Simulation summary

Si$_3$N$_4$/Al$_{0.25}$Ga$_{0.75}$N system (polar Al$_{0.25}$Ga$_{0.75}$N orientations), N atom (bonded to 1 N at 1.53 Å and 2 Si at 1.81 to 1.86 Å; 0.0 Å from the defect's centre; 3.4 Å into the amorphous Si3N4 from the interface at the N face (000-1) of Al0.25Ga0.75N) at an N dangling bond (backed by two Si) (charge +1; 3.4 Å into the amorphous Si3N4 from the interface at the N face (000-1) of Al0.25Ga0.75N) in a stack
functional: HSE
remark: one small model of the interface; the defect has rebonded away from its first site
ground-state intrinsic atomic orbital (IAO) charge on the nitrogen atom: -0.70 e

Si$_3$N$_4$-on-silicon system with (001) substrate orientation, N atom (bonded to 3 Si at 1.74 to 1.80 Å; 3.4 Å from the defect's centre; 2.5 Å into the amorphous Si3N4 from the interface) at an N vacancy (charge -1; 3.2 Å into the amorphous Si3N4 from the interface) in a stack
functional: HSE
remark: one small model of the interface
ground-state intrinsic atomic orbital (IAO) charge on the nitrogen atom: -1.13 e